Computed values

Q: What does MACE-MPA-0+D3(BJ) (machine-learned potential) give for RbKH$_{2}$S$_{2}$O$_{6}$ in No. 1 (1/1 superlattice)?
A: The volume is 14.8 Å³/atom.

Task: estimate the HSE06 hybrid DFT result for Ag2AlGaS4 in P3m1 (1 + 1 superlattice).
Answer: formation energy -0.66 eV/atom

Task: estimate the MS-B86bl result for the nickel carbide NiC in No. 63.
Answer: density of states within about 0.4 eV of the Fermi level 0.535 states/eV per atom

Q: What does DFT (PBEsol) give for HfTiZnN in P2/c (2 + 2 superlattice)?
A: The density of states within about 0.4 eV of the Fermi level is 0.497 states/eV per atom.

Task: estimate the EAM (force field) result for Ni$_{2}$Cu intermetallic in No. 164.
Answer: volume 11.2 Å³/atom

Q: What does HSE06 hybrid DFT give for Cu$_{6}$InSn intermetallic in No. 187 (1/1 superlattice)?
A: The density of states within about 0.4 eV of the Fermi level is 0.220 states/eV per atom.

Q: What does AM05 give for AgInSeS in No. 160 (1/1 superlattice) (remark: doubtful: the average over energy may be far from the value at the Fermi level itself, and can even change the other way)?
A: The density of states within about 0.4 eV of the Fermi level is 0.326 states/eV per atom.

Q: What does rMS-RPBEl give for the gold indium bismuth antimonide Au$_{4}$In$_{4}$BiSb in No. 164 (1/1 superlattice) (remark: doubtful: it includes the strain energy of another functional's geometry)?
A: The formation energy is -0.15 eV/atom.

Q: What does PET-OMat-S (machine-learned potential) give for HfTiFe$_{4}$Al$_{2}$ intermetallic in No. 129 (2/2 superlattice)?
A: The formation energy is -0.40 eV/atom.

Task: estimate the r2SCAN meta-GGA result for the niobium iridium platinum silicide Nb$_{2}$IrPtSi$_{2}$ in No. 26 (1/1 superlattice).
Answer: mean distance from Ir to its 4 nearest neighbours 2.415 Å

Q: What does DFT (PBEsol) give for Mg$_{2}$TiNb$_{2}$In intermetallic in No. 8 (2/2 superlattice)?
A: The volume is 19.1 Å³/atom.

Task: estimate the r2SCAN meta-GGA result for Hf$_{3}$Zr$_{3}$PtPd intermetallic in No. 148 (2/2 superlattice).
Answer: volume 20.0 Å³/atom

Q: What does r2SCAN meta-GGA give for Ti$_{4}$GaCuZn$_{6}$ intermetallic in No. 13 (2/2 superlattice)?
A: The density is 6.769 g/cm³, the mean distance to the nearest neighbour is 2.607 Å, the lattice constant a is 5.003 Å, the lattice constant b is 9.961 Å, the lattice constant c is 8.630 Å and the β of the conventional cell is 125.1 °.

Q: What does MS1 give for VSeS in P-3m1 (4 + 4 superlattice)?
A: The net magnetic moment is 0.34 μB/atom.

Task: estimate the r2SCAN meta-GGA result for CdHgAs$_{2}$P$_{2}$ in No. 5 (1/1 superlattice).
Answer: mean distance from As to its 4 nearest neighbours 2.540 Å and mean distance from P to its 4 nearest neighbours 2.474 Å

Q: What does optPBE-vdW give for Hg2Ge2SeS in Pmm2 (1 + 1 superlattice) (remark: doubtful: it relaxed to a cell whose proportions differ from the given one's by over 8%)?
A: The formation energy is -0.18 eV/atom.

Q: What does MACE-MPA-0 (machine-learned potential) give for TiCoPtAl in Pmma?
A: The volume is 13.9 Å³/atom.

Q: What does r2SCAN meta-GGA give for MnCo$_{2}$Sn intermetallic in No. 123?
A: The bulk modulus is 151 GPa.

Task: estimate the PBEsol+DMFT result for the strontium rhodium oxide SrRhO in No. 131.
Answer: largest lasting moment of a d shell in the paramagnet 0.359 μB, largest instantaneous moment of a d shell 1.206 μB and mass enhancement of the quasiparticles 1.485

Task: estimate the r2SCAN meta-GGA result for the palladium copper telluride PdCuTe$_{4}$ in No. 10.
Answer: lattice constant a 5.302 Å, lattice constant b 3.999 Å, lattice constant c 7.147 Å, density 7.456 g/cm³, mean distance to the nearest neighbour 2.667 Å and β of the conventional cell 90.58 °

Task: estimate the PET-OMat-S (machine-learned potential) result for the molybdenum tungsten silicide Mo$_{3}$W$_{3}$Si$_{2}$ in No. 148 (2/2 superlattice).
Answer: bulk modulus 263 GPa

Q: What does DFT-LDA give for CuF2 in P42/mnm (remark: doubtful: the run may have ended in a false, metastable or unconverged electronic or spin state)?
A: The net magnetic moment is 0.00 μB/atom.

Task: estimate the PET-OMat-S (machine-learned potential) result for PtPdNiGa intermetallic in No. 47.
Answer: shear modulus (Hill average) 62.35 GPa, Young's modulus (Hill average) 167.7 GPa, Poisson's ratio (Hill average) 0.345, longitudinal speed of sound in a polycrystal 4.536 km/s, transverse speed of sound in a polycrystal 2.209 km/s and elastic Debye temperature 306.8 K

Task: estimate the r2SCAN meta-GGA result for MoMnFeGa intermetallic in No. 216.
Answer: volume 12.3 Å³/atom

Task: estimate the HSE06 hybrid DFT result for the barium gallium tin hydride BaGaSnH in No. 156.
Answer: mean electron effective mass 0.05 m_e

Task: estimate the r²SCAN+D4 result for a 2D form of Po$_{2}$Bi$_{2}$S.
Answer: formation energy -0.23 eV/atom

Task: estimate the DFT (PBEsol) result for CuPtAl3 in P2/m (1 + 1 superlattice).
Answer: density of states within about 0.4 eV of the Fermi level 0.205 states/eV per atom, shear modulus (Hill average) 76.19 GPa, Young's modulus (Hill average) 193.3 GPa, Poisson's ratio (Hill average) 0.269, longitudinal speed of sound in a polycrystal 5.716 km/s and transverse speed of sound in a polycrystal 3.214 km/s

Q: What does r²SCAN+D3(BJ) give for PNBrCl in Cm (1 + 1 superlattice)?
A: The hole mass (harmonic mean over directions) is 2.056 m_e.

Q: What does RPA@PBEsol give for CrPt intermetallic in No. 123 (remark: doubtful: it includes the strain energy of another functional's geometry)?
A: The formation energy is -0.21 eV/atom.

Q: What does vdW-DF3-opt2 give for AuSn$_{2}$ intermetallic in No. 225?
A: The computed band gap is 0.00 eV.
In the lab, AuSn2 (Pbca) shows a band gap of 0 eV (a metal, no gap).

Q: What does SevenNet-l3i5 (machine-learned potential) give for W$_{2}$RhCo intermetallic in No. 123?
A: The bulk modulus is 329 GPa.

Q: What does DFT-LDA give for AlTe in P63/mmc?
A: The volume is 24.1 Å³/atom.